Simulation summary

r2SCAN meta-GGA run on InGaZnO4 (amorphous, low density, 5.53 g/cm³), Ga atom (bonded to 4 O; 2.96 Å from the defect) at an O vacancy (charge +2; the missing O was bonded to 2 In, 1 Ga and 1 Zn; nearest metals Zn at 2.2 Å, In at 2.5 Å, In at 2.6 Å, Ga at 3.0 Å and Ga at 3.3 Å) (remark: not checked against measurements; a learned potential made the glass; includes a lasting rearrangement of the glass; without the cell's charged background, about 0.2 eV higher per unit of positive charge; with the core hole its sign may differ) finished: initial-state Ga 1s binding-energy shift (relative to its element's mean in the defect-free film) = 0.47 eV, initial-state Ga 1s binding-energy shift (relative to the same atom without the defect) = 0.20 eV
r2SCAN+rVV10 run on α-cristobalite SiO2(101) with 4.9 Si-H per nm², etch step (*O)3SiH + HF(g) + NH3(g) → (*O)3SiF + H2(g) + NH3(g) (HF replacing H, with NH3 as the proton's relay), A_cell = 1.63 nm² (remark: the saddle covers only a later part of the step) finished: zero-point correction to the activation barrier (from the adsorbed state) = 0.05 eV, zero-point correction to the transition-state energy (relative to the separated reactants) = 0.19 eV